DFT results

* PbSnTe$_{2}$ (#123): HSE06 with spin–orbit coupling intrinsic carrier concentration at 300 K 1.7e+18 cm^-3, intrinsic carrier concentration at 600 K 8.3e+18 cm^-3, intrinsic carrier concentration at 900 K 2e+19 cm^-3
* SnGeSi$_{2}$ (#122): HSE06 with spin–orbit coupling intrinsic carrier concentration at 600 K 2.8e+15 cm^-3, intrinsic carrier concentration at 900 K 1.5e+17 cm^-3
* Hg$_{2}$As$_{3}$Br (#15): r2SCAN with spin–orbit coupling (remark: The undoped crystal's own electrons and holes change the coefficient by 10 μV/K or more up to 10¹⁸ per cm³ at 900 K, and the second set's often at heavier doping and lower temperature too. Those values hang on the gap, and on giving electrons and holes the same relaxation time. r2SCAN usually makes a gap too narrow. HSE06 gives these bands a gap of 1.45 eV) intrinsic carrier concentration at 600 K 1.1e+15 cm^-3, intrinsic carrier concentration at 900 K 1.1e+17 cm^-3
* Ba2ZnSbN (P21/m): r2SCAN with spin–orbit coupling (remark: The undoped crystal's own electrons and holes change the coefficient by 10 μV/K or more up to 10¹⁸ per cm³ at 600 K and up to 10¹⁹ at 900 K, and the second set's often at heavier doping and lower temperature too. Those values hang on the gap, and on giving electrons and holes the same relaxation time. r2SCAN usually makes a gap too narrow. HSE06 gives these bands a gap of 0.96 eV) intrinsic carrier concentration at 300 K 2.3e+14 cm^-3, intrinsic carrier concentration at 600 K 2.7e+17 cm^-3, intrinsic carrier concentration at 900 K 3.6e+18 cm^-3
* CaAg6F8 (R-3): r2SCAN with spin–orbit coupling (remark: The undoped crystal's own electrons and holes change the coefficient by 10 μV/K or more up to 10¹⁸ per cm³ at 600 K and up to 10¹⁹ at 900 K, and the second set's often at heavier doping and lower temperature too. Those values, of which some even have their sign reversed, hang on the gap, and on giving electrons and holes the same relaxation time. r2SCAN usually makes a gap too narrow. HSE06 gives these bands a gap of 2.36 eV; The holes are so heavy that they may hop rather than move in bands, which the calculation assumes) intrinsic carrier concentration at 600 K 1.3e+16 cm^-3, intrinsic carrier concentration at 900 K 7.1e+17 cm^-3
* Ta$_{2}$NiS$_{5}$ (#63): HSE06 with spin–orbit coupling intrinsic carrier concentration at 300 K 8.3e+15 cm^-3, intrinsic carrier concentration at 600 K 2e+18 cm^-3, intrinsic carrier concentration at 900 K 1.5e+19 cm^-3
* Ta$_{2}$NiRuSn$_{2}$ (#122): HSE06 with spin–orbit coupling intrinsic carrier concentration at 300 K 6.4e+13 cm^-3, intrinsic carrier concentration at 600 K 1.3e+17 cm^-3, intrinsic carrier concentration at 900 K 2.6e+18 cm^-3
* CaNb2O4 (Pbcm): r2SCAN with spin–orbit coupling intrinsic carrier concentration at 900 K 1.3e+16 cm^-3